{"compound": "TlMgAlI2Br4", "space_group": "C2", "method": "GGA-PBEsol", "effective mass of electrons [m_e]": 0.69}
{"compound": "In2O3", "space_group": "Pbcn", "system": "+4.5% biaxial strain in the (001) plane, other dimensions held", "method": "GGA-PBEsol", "strain energy [meV atom⁻¹]": 55.35, "mean biaxial stress (tension positive) [GPa]": 14.35}
{"compound": "hexagonal AlScGa", "space_group": "P6_3/mmc, No. 194", "system": "on the lattice of MgScGa", "method": "r²SCAN", "DOS within ~0.2 eV of E_F [states/eV per atom]": 0.621}
{"compound": "monoclinic TaNb3N4O4", "space_group": "Cm, No. 8", "method": "r²SCAN", "density ρ [g/cc]": 5.946, "⟨d_NN⟩ [Å]": 1.937, "a-axis lattice constant [Å]": 13.05, "b-axis length [Å]": 3.854, "c lattice constant [Å]": 6.761, "angle between the a and c axes of the conventional cell [°]": 107.8}
{"compound": "ZrNbCSn", "space_group": "P-3m1", "method": "HSE", "calculated energy gap [eV]": 0.00}
{"compound": "Ti3Sn", "space_group": "Pm-3n", "method": "r²SCAN", "atomic volume [Å³ per atom]": 17.9}
{"compound": "Si4C3Ge", "space_group": "P-43m", "system": "at 4 GPa", "method": "HSE", "calculated energy gap [eV]": 0.00}
{"compound": "SrAl2C2", "space_group": "P-3m1", "system": "+1.6% biaxial strain in the (0001) plane", "method": "LDA", "atomic volume [Å³ per atom]": 14.0}